First-principles data

* strontium gallate in #14: DFT (r2SCAN) shear modulus 37.8 GPa, Young's modulus 98.4 GPa, Poisson ratio 0.30, density 4.81 g/cm³, hydrostatic bulk modulus 81.8 GPa, universal anisotropy index 0.23
* triniobium octachloride in #164: r²SCAN+rVV10 shear modulus 19.8 GPa, Young's modulus 49.7 GPa, Poisson ratio 0.26, density 3.87 g/cm³, hydrostatic bulk modulus 27.5 GPa, universal anisotropy index 4.6 [measured: density = 3.87 g/cm³ (hexagonal, X-ray density)]
* Sn4Sr4O11 in #1: DFT (r2SCAN) shear modulus 61.8 GPa, Young's modulus 154 GPa, Poisson ratio 0.24, density 6.18 g/cm³, hydrostatic bulk modulus 95.7 GPa, universal anisotropy index 0.45
* YPb2 in Cmcm: DFT (r2SCAN) shear modulus 31.0 GPa, Young's modulus 78.7 GPa, Poisson ratio 0.27, density 9.77 g/cm³, hydrostatic bulk modulus 55.7 GPa, universal anisotropy index 0.50